Calculated properties

When the (010) surface of Mn2Co3Al (Cmmm) (11.9 Å film) is calculated with PBEsol+DMFT, the largest lasting magnetic moment of any d shell in the paramagnetic regime is 3.570 μB and the maximum instantaneous local moment of a d shell is 3.723 μB.
We ran PBEsol on the (110) facet of Ba$_{2}$CdTeO$_{6}$ (#225) (8.8 Å slab) and found that its ionisation energy is 5.79 eV.
We ran BLYP+D3(BJ) on a Si$_{\mathrm{Sb}}$ center (site 1 of 3) in In$_{2}$Ga$_{3}$AlSb$_{6}$ (#115) (1 out of 12) (remark: doubtful: it includes the strain energy of another functional's geometry) and found that its substitution energy is 0.90 eV.
When the (010) facet of NbW$_{2}$ (#65) (13.5 Å slab) is calculated with HSE06, the calculated bandgap energy is 0.00 eV.
We ran v2-sregTM on the (0001) surface of MgAg4Al2 (R-3m) (20.8 Å film) and found that its average DOS within approximately ±0.2 eV of the Fermi level is 0.276 states/eV per atom.
We ran SOGGA on a H$_{\mathrm{i}}^{0}$ center in SnSSe (#160) (supercell size: 24 atoms, reference: pure elements) (remark: doubtful: it includes the strain energy of another functional's geometry) and found that its formation enthalpy is 0.15 eV.
When the (11-20) facet of Sr$_{2}$Au$_{2}$PAs (#187) (4.4 Å slab) is calculated with TASK, the ionisation energy is 3.33 eV.
When a V$_{\mathrm{B}}^{0}$ center in Ca$_{3}$BPO$_{3}$ (#194) (48-atom simulation cell) is calculated with SOGGA, the total magnetization of the cell is 3.006 μB and the maximum atom-resolved spin moment is 0.507 μB.
When a Ge$_{\mathrm{As}}$ center (site 1 of 4) in CdAl$_{4}$As$_{4}$Se (#160) (1 out of 16) is calculated with PBEsol (remark: doubtful: the moment doesn't fit the electron count, so bands are partly filled on this k-mesh), the total magnetization of the cell is 0.556 μB and the maximum atom-resolved spin moment is 0.122 μB.
We ran SCAN0 on Li substituting for Na in Na2Ba2UO2S4 (P-1) (1 in 8) and found that its calculated largest energy gap near the Fermi level is 3.598 eV and its calculated occupied-unoccupied gap is 3.598 eV.
We ran TASK on Ba$_{2}$SrCa (#160) and found that its average DOS within approximately ±0.2 eV of the Fermi level is 0.816 states/eV per atom and its avg. Fermi velocity v$_{F}$ is 3.039 10⁵ m/s.
When BaCu$_{6}$As$_{2}$ (#123) is calculated with HSEsol, the average DOS within approximately ±0.4 eV of the Fermi level is 0.172 states/eV per atom.
When Ti3Rh2Pt2 (C2/m) is calculated with PBEsol, the Debye characteristic temperature from elastic data is 338.7 K.
We ran HSE06 on Y$_{2}$FeGa$_{6}$ (#225) and found that its average DOS within approximately ±0.4 eV of the Fermi level is 0.300 states/eV per atom, its spin polarization around the Fermi energy is 0.74 % and its maximum atom-resolved spin moment is 2.907 μB.
We ran r²SCAN+rVV10 on Sc3Zr3FeBi2 (P-62m) and found that its formation enthalpy is -0.39 eV per atom.
When a Cu$_{\mathrm{Sn}}^{0}$ center in Ni$_{3}$AgCu$_{2}$Sn$_{2}$ (#115) (supercell size: 32 atoms, reference: pure elements) is calculated with HSE06 (remark: doubtful: it includes the strain energy of another functional's geometry), the formation enthalpy is 0.86 eV.